Computed values

When a Bi(P) center in cubic ordered In₀.₂₅Al₀.₇₅P [P4̄3m] (atomically ordered alloy) is calculated with G₀W₀@r2SCAN + r2SCAN relaxation energies (remark: spin-orbit coupling matters here, and is left out; the host's gap may be too narrow; not converged with the cell's size; not checked against measurements), the trap level Et − Ev (+/0) is 0.29 eV. When interstitial-type H defect near the boundary of non-crystalline La₂O₃ on non-crystalline SiO₂ (4.0 Å deep in the a-La₂O₃ layer measured from interface 1, with bonds to 1 La and 1 O when charged +1, and to 3 La when charged -1) is calculated with TASK (remark: one site in one model; includes a wider rearrangement of the stack; the H stays a proton, with its electrons on the stack's own atoms; a charge may be bound only by the small cell; the same calculation in HSE06 missed its lab check), the effective Hubbard correlation energy U of the defect at charge 0 is -2.20 eV. When a surface Ti atom (bonded to 8 Si, and to F of the adsorbate; level with the adsorbate-free surface's top heavy atom) beside intact adsorbed octafluorocyclobutane on clean C54-TiSi₂(001) (adsorbed at a surface density of 0.64 × 10¹⁴ per cm²) is calculated with r2SCAN ΔSCF on r2SCAN+rVV10 geometries (remark: its lab check passed, but had no case like this; the thin slab distorts; the surface is metastable, as it has a lower form; at best metastable, as a reacted form is lower), the binding energy offset of the titanium 2p3/2 photoemission peak from the substrate's own peak is 0.49 eV, the initial-state contribution to the substrate-referenced titanium 2p3/2 binding-energy shift is 0.87 eV and the final-state term of ΔEB(Ti 2p3/2) relative to the substrate peak is -0.38 eV. We ran hybrid DFT (HSE06) on a Bi(Y) center in rhombohedral YOF (remark: spin-orbit coupling matters here, and is left out; a charge may not be stable; the carriers may be the host's own; the host's gap may be too narrow) and found that its trap level Et − Ev (2+/+) is 1.13 eV and its trap depth Ec − Et (2+/+) is 5.51 eV. When an ordered alloy with Si on 1 of 16 Mo sites in Mo [Im-3m] (neutral Mo15Si cell of symmetry Pm-3m, in tension along [100], other stresses relaxed) is calculated with DFT (r2SCAN), the [010] lateral strain at a longitudinal tensile strain of 1% is -0.3 %, the [010] lateral strain at a longitudinal tensile strain of 2.5% is -0.7 %, the [010] lateral strain at a longitudinal tensile strain of 5% is -1.3 %, the [010] lateral strain at a longitudinal tensile strain of 7.5% is -2.0 %, the [010] lateral strain at a longitudinal tensile strain of 10% is -2.8 % and the [010] lateral strain at a longitudinal tensile strain of 12.5% is -3.6 %. We ran r2SCAN+rVV10 on the band of the bend of OH bonded to two Al (mixed with the bend of OH bonded to two Al and Hf; the lower in wavenumber of 2 such; one mode per cell) at the reacting site after the step O-H* + HfBr4 → O-HfBr3* + HBr on hydroxylated α-Al2O3(0001), with 15.3 bridging OH per nm² (1.4 nm² cell) (remark: the product may have lower forms) and found that its participation of the named motion in the band is 63 %. When the gas-phase dissociation ZnMe(dmae)⁺ (rearranged) → ZnMe + dmae⁺ (rearranged) (dmae: 2-dimethylaminoethoxo) is calculated with ωB97M-V//ωB97X-D3(BJ) (remark: not checked against measurements), the dissociation energy (T = 0 K) is 1.21 eV. We ran hybrid DFT (HSE06) on molecular O₂ at an interstitial site in a-In-Ga-O (In:Ga atomic ratio 1:5) (remark: a learned potential made the glass; not checked against measurements; only 4 of 8 sites gave a value; it may sooner change its charge at most sites; a lower hop is often missed; one hop doesn't show how mobile it is; the sites that gave a value needn't be typical) and found that its standard deviation across sites next to voids of the minimum single-jump diffusion barrier of O₂ (q = 0) is 0.79 eV. We ran LAK on r2SCAN geometries on an O atom (bonded to 2 In and 2 Zn; 3.19 Å from the defect) at two interstitial H from a split H2 (charge 0; as one H on metal and a hydroxyl; the metals nearest to either H are Zn at 1.6 Å, Zn at 2.3 Å, Zn at 2.4 Å, Zn at 2.4 Å and Zn at 2.6 Å) in amorphous In-Zn mixed oxide with a molar In-to-Zn ratio of 1:3 (remark: such values missed their lab check; a learned potential made the glass) and found that its ¹⁷O quadrupolar coupling constant C_Q is 1.38 MHz. When the reaction Si-O + H2S → Si-SH + H-O of one molecule with one Si-O bond in Si₂N₂O with an amorphous structure (at the bond giving the lowest saddle point located) is calculated with PBE0-D3(BJ) on r2SCAN+rVV10 geometries (remark: barely checked against measurements; a learned potential made the glass; probably about 0.2 eV too low, to judge by coupled cluster on molecules; the attacked bond doesn't fully break), the E_act with respect to the molecule's most favorable state next to the bond is 0.60 eV. We ran DFT (r2SCAN) on an O vacancy with added 2 H near the interface of SiO2 on Si0.75Ge0.25(110) strained to Si (0.3 angstroms inside the SiO₂ (amorphous) from interface 1) (remark: one site in one model; this method missed its lab check) and found that its silicon-hydrogen bond length, charge state 0 is 1.484 Å, its harmonic Si-H stretching-mode wavenumber (q = 0) is 2224 cm^-1, its anharmonic Si–H stretch-mode frequency at charge state 0 is 2160 cm^-1, its harmonic Si-D stretching-mode wavenumber in the 0 charge state is 1600 cm^-1 and its ν_anh(Si-D), charge 0 is 1567 cm^-1. We ran hybrid DFT (HSE06) on a Sn(Bi) center in rhombohedral Bi₂Se₃ and found that its nearest-neighbor Sn-Se distance (charge state +1) is 2.68 Å, its Δr(Sn) from the lattice site, q = +1 is 0.17 Å, its nearest-neighbor Sn-Se distance (charge state -1) is 2.87 Å and its Δr(Sn) from the lattice site, q = -1 is 0.03 Å. When the Be(C)-O(C) associate in diamond (C) (net magnetization 1 μB (q = -1), 0 μB (q = -2)) is calculated with hybrid DFT (HSE06) (remark: such values missed their lab check), the FWHM at 0 K of the luminescence from electron capture by a centre of charge -1 is 0.27 eV and the emission FWHM at 0 K for hole capture in charge state -2 is 0.33 eV. When the etch step XeF2(g) → F (held as an anion, near the surface but with no covalent bond to it) + F (on 3 Mo) + Xe (near the surface, with no covalent bond to it) (XeF2 breaking its Xe-F bond) on monolayer MoS₂ with a top-layer S vacancy fraction of 1/16 (A_cell = 1.40 nm²) is calculated with r2SCAN+rVV10 (remark: not checked against measurements; no saddle was found), the activation barrier with respect to the path's initial configuration is 0.00 eV. We ran PBE0-D3(BJ)/SMD//B3LYP-D4 with no outer waters on the aqueous equilibrium [Rh(H2O)6]³⁺ + C6H4N3⁻ ⇌ [Rh(C6H5N3)(OH)(H2O)4]²⁺ + H2O (ligand, in any protonation state: benzotriazole) (remark: the same calculation in ωB97M-V/SMD missed its lab check; the method's mean absolute error on like measurements is 10.0 log units) and found that its log10 of the complex formation constant at 25 °C is 25.2. When CH₃CH(CH₃)OH adsorbed on the (111) face of iridium with an existing adlayer of 1.9 EtCp/nm² (slab cell with a surface area of 1.61 nm²) is calculated with optB88-vdW//rev-vdW-DF2 (remark: the same calculation in rev-vdW-DF2 missed its lab check on clean surfaces; the clean surface's cell may differ in width; it binds differently on the clean surface), the change in E_ads with respect to the pristine surface (positive = less strongly bound) is 0.09 eV. We ran PBEsol on HSE06 geometries on the Mg(Ga)-S(O) associate in β-Ga₂O₃ (charge 0, spin 1/2, on the O site with 3 Ga at a mean 1.91 Å and the Ga site with 6 O at a mean 2.00 Å, about C1 symmetry, nucleus: O with 3 Ga at 1.86 to 2.03 Å and 1 Mg at 2.14 Å, 2.98 Å from the atom with the most spin) (remark: this charge is never the stable one) and found that its a_iso(¹⁷O) is -7.28 MHz, its anisotropic ¹⁷O hyperfine coupling constant b (A∥ = a + 2b) is -3.99 MHz and its N↑ − N↓ in the atom's Voronoi cell is 0.024 electrons. When a Te(Ge) center in diamond-cubic Ge (lowest-energy structure taken separately for each charge) is calculated with hybrid DFT (HSE06), the defect relaxation volume in charge state +2 at EF = E_VBM is 18.1 Å3, the ΔV_rel (q = +2, EF = EC) is 34.3 Å3, the rate of change of the formation energy with equibiaxial tensile strain in (001), charge +2, Fermi level at the top of the valence band is -106 meV/% and the strain sensitivity of the charged-state formation energy at the VBM, q = +2, uniaxial tensile stress along [110], signed per unit tensile strain is -52 meV/%. When the reaction step from Al(CH₃)₃* and CoCl₂* to Al(CH₃)₃Cl* and CoCl* on the Co(0001) facet is calculated with harmonic transition-state theory on optB88-vdW//rev-vdW-DF2 (remark: the same calculation in rev-vdW-DF2 missed its lab check on barriers; a bond is so stretched that an adsorbate may be little more than its pieces; only an estimate, as no saddle converged; a reactant or product has no intact minimum), the lg(k_rev/s⁻¹) at 300 °C, site-normalised, unit coverages is -2.5. We ran HSE06 on r2SCAN+rVV10 geometries on a bilayer of BiTeBr (Te-Bi-Br from the bottom) in AbC AcB stacking (sites lettered from the bottom, anions in capitals) (remark: not checked against measurements) and found that its computed bandgap energy is 1.45 eV. We ran ωB97M-V//r2SCAN+rVV10 on SiH3(NMe2) adsorbed on Si(111), with one OH on each top Si atom (coverage 0.87 per nm², intact) (remark: not checked against measurements; an idealized termination) and found that its E_slab+ads − E_slab − E_ads,free is -0.55 eV. When gaseous CH2SiMe3 (name: trimethylsilylmethyl radical) is calculated with binary-encounter-Bethe (BEB) theory on G0W0 levels//ωB97X-D3(BJ) (remark: this method missed its lab check), the total electron-impact ionization cross section at the peak is 16.2 Å². When O penetration into NiAl(110) (Al/Ni termination) (most weakly bound atom of a 5.7 atoms/nm² O adlayer (4 per cell), the rest remaining adsorbed, from its most stable subsurface site within 2.15 Å of the surface to its most stable site at a depth of 2.15–4.3 Å) is calculated with rev-vdW-DF2 (remark: not checked against measurements; not the effective barrier, as the route passes a lower minimum that would trap the atom), the energy of the saddle point relative to the starting site, without zero-point energy is 1.05 eV. We ran r2SCAN on r2SCAN+rVV10 geometries on a free-standing (110) film of 8 cation layers cut from polar orthorhombic (Pca21) ZrO2 (polar axis c, with 3 × (O replaced by 2 F) on each face per 37 Å² cell) (remark: not checked against measurements; it may have no barrier to the lower form; only metastable) and found that its specific surface energy (mean of both faces, relative to the crystal and free HF and H2O at 0 K) is -1.13 J/m², its E_form referenced to monoclinic P21/c bulk and free molecular HF and H₂O at 0 K is -277.5 meV per cation and its size of the vacuum-level shift from one face to the other is 0.00 eV.